Simulation summary

Within DD-r²SCAN, a Si-for-Zr substitution (Si_Zr) in monoclinic zirconium(IV) oxide (global-minimum configuration found for each charge state) (remark: not checked against measurements) is found to have an acceptor ionization energy (−/0) of 5.14 eV, a shift per unit pressure of the (0/-1) defect level measured from the valence band edge, E_T − E_V of 15 meV/GPa and a pressure coefficient of the depth of the (0/-1) charge transition level below the conduction band edge of -13 meV/GPa.

Mo on S's site in free-standing monolayer MoS2 (2H) under 2% biaxial tension was studied in dielectric-dependent range-separated hybrid r²SCAN, where its most stable charge state for E_F at midgap equals 0.00 e, its maximum stable defect charge q_max equals 1 e and its stable charge state, min. equals -1 e.

Within ωB97X-D3(BJ), the product complex of the gas-phase silylation NiCp2 + SiH4 → Ni(SiH3)Cp + CpH (S = 1) is found to have a r(Ni–C) of the scissile bond of 2.52 angstrom, a Mayer bond order for the nickel–carbon bond that undergoes cleavage in the reaction of 0.40, a r(H–Si) of the scissile bond of 2.74 angstrom, a Mayer bond order for the hydrogen–silicon bond that undergoes cleavage in the reaction of 0.00, a Ni–Si separation for the bond created by the reaction of 2.34 angstrom and a Mayer bond index of the Ni-Si bond that the reaction creates of 0.89.

Within PBE0-D3(BJ)//ωB97X-D3(BJ), the gas-phase dissociative ionization e⁻ + Hf(O)H → HfO⁺ + H + 2 e⁻ (remark: not checked against measurements) is found to have a thermochemical onset at 0 K of 10.06 eV.

Within scalar-relativistic LDA, an isolated neutral Zr–In atom pair (different orbitals for different spins, lowest state found) (remark: unlike r2SCAN's) is found to have a number of unpaired electrons (n_α − n_β) at r = 1.2 Å of 3, a number of unpaired electrons (n_α − n_β) at r = 1.3 Å of 3, a number of unpaired electrons (n_α − n_β) at r = 1.4 Å of 3, a number of unpaired electrons (n_α − n_β) at r = 1.5 Å of 1, a number of unpaired electrons (n_α − n_β) at r = 1.6 Å of 1 and a number of unpaired electrons (n_α − n_β) at r = 2 Å of 1.

Within r²SCAN + Landauer transport, C at the Σ11 [1-10] symmetric tilt grain boundary with (113) boundary plane in fcc Cu (interstitial occupancy, solute areal density of 4.72×10¹⁴ cm⁻²) (remark: this method missed its lab check on pure metals' clean boundaries) is found to have a solute-induced increase in specific grain boundary resistance of 0.465 fΩ m², an area-normalized resistance of 0.530 fΩ m², a mean probability of electron backscattering at the interface of 37.5 % and a Landauer–Büttiker conductance per unit area of 0.7079 ×10¹⁵ S/m².

Within HSE06 on r²SCAN+rVV10 geometries, wurtzite-type AlN with scandium on 33.3% of the cation sites, segregated to every second (0001) plane (zero stress, Al32Sc16N48 supercell, homogeneous polarization switching via the layered hexagonal phase) is found to have a calculated bandgap energy (at the transition state) of 3.55 eV.

gaseous SnF4(NH3) (name: amminetetrafluorotin) was studied in ωB97X-D3(BJ), where its Hirshfeld charge q(Sn) equals 0.82 e, its min. signed Hirshfeld charge on one F atom equals -0.29 e, its most positive stockholder (Hirshfeld) charge of any F atom equals -0.28 e and its net Hirshfeld charge on coordinated NH₃ equals 0.33 e.